Calculated properties

| formula | space group | system | functional | remark | result |
|---|---|---|---|---|---|
| CrMo$_{3}$(110) | P4/mmm, #123 | 8.7 Å film | HSE06 hybrid DFT | doubtful: it includes the strain energy of another functional's geometry | surface energy σ 3.29 J/m2 |
| Ag$_{2}$Au$_{3}$ | P4/m, #83 | neutral Ag self-interstitial (Ag$_\text{i}$), 30-atom cell | r2SCAN meta-GGA | - | mean density of states in a window of roughly ±0.4 eV centred on E$_{F}$ 0.250 states/eV per atom |
| Ti2AlC | R3m | (11-20) surface, 7.6 Å film | DFT-LDA | - | E$_{vac}$ − E$_{F}$ 3.23 eV |
| Sc5Co4Pd | P4/mmm | (101) surface, 9.1 Å film | r2SCAN meta-GGA | - | avg. NN distance r$_{NN}$ 2.576 Å; film thickness (nucleus to nucleus) 8.373 Å; minimum interatomic distance 2.420 Å |